{"formula": "gas-phase reaction Hf(CH3O)3Cp + Si(NH2)4 → Hf(CH3O)2(NH2)Cp + Si(NH2)3(OCH3)", "case": "second reactant: a molecular model of an amino group; surface modeled: silicon nitride", "xc": "ωB97M-V//ωB97X-D3(BJ)", "remark": "not checked against measurements", "Gibbs energy of reaction at 100 °C and 1 bar [kJ/mol]": 12.6, "Gibbs energy of reaction at 200 °C and 1 bar [kJ/mol]": 9.7, "Gibbs energy of reaction at 300 °C and 1 bar [kJ/mol]": 6.8, "Gibbs energy of reaction at 400 °C and 1 bar [kJ/mol]": 3.8}